Within PET-OMAD-S (machine-learned potential), monoclinic ordered YSn0.75Si1.25 (C2) (remark: doubtful: the cell and its end members may not have kept one structure) is found to have an energy of mixing from YSi2 and YSn2 in the I41/amd structure of 68.39 meV/atom.